DFT results

With r2SCAN+rVV10, we obtain for As on Mo's site in 2H-MoSe2 in P63/mmc (remark: this charge state isn't settled) a minimum As–Se interatomic distance in charge state +1 of 2.49 Å and an arsenic displacement from the lattice site in the +1 charge state of 0.64 Å.
Calculations on As on Ge's site in α-GeSe in Pnma with DD-RSH-CAM yield a minimum As–Se interatomic distance in charge state +1 of 2.41 Å, an arsenic displacement from the lattice site in the +1 charge state of 0.29 Å, a minimum As–Se interatomic distance in charge state -1 of 2.44 Å and an arsenic displacement from the lattice site in the -1 charge state of 0.85 Å.